DFT results

Task: estimate the r2SCAN result for LaPd₃Se₄ in Pm-3n.
Answer: Fermi-level density of states 0.41 per eV per atom

Task: estimate the r2SCAN result for Sc6SiAs2Te3 in C2/m.
Answer: Fermi-level density of states 0.40 per eV per atom

Q: What does r2SCAN give for Ti₄NbNi₄P₄ in I4/m?
A: The Fermi-level density of states is 0.74 per eV per atom.

Task: estimate the r2SCAN result for Mg₃Ag₄Al₂ in C2/m.
Answer: Fermi-level density of states 0.22 per eV per atom

Q: What does r2SCAN give for CaAg2In2 in C2/m?
A: The Fermi-level density of states is 0.44 per eV per atom.

Q: What does r2SCAN give for HfAg₉ in C2/m?
A: The Fermi-level density of states is 0.38 per eV per atom.

Q: What does r2SCAN give for CaAu4ZnIn2 in R-3m?
A: The Fermi-level density of states is 0.30 per eV per atom.

Q: What does r2SCAN give for Mn₄Cr₃Se₈ in R-3m?
A: The Fermi-level density of states is 0.32 per eV per atom.

Q: What does r2SCAN give for Ca₃Ge₂N₂ in P2₁/m?
A: The Fermi-level density of states is 0.13 per eV per atom.

Q: What does r2SCAN give for SrPt₂Zn₂ in I4/mmm?
A: The Fermi-level density of states is 0.29 per eV per atom.

Q: What does r2SCAN give for Pd₆AlSn₂ in P-62m?
A: The Fermi-level density of states is 0.33 per eV per atom.

Q: What does r2SCAN give for Y4ZrIn5 in P4/mmm?
A: The Fermi-level density of states is 0.61 per eV per atom.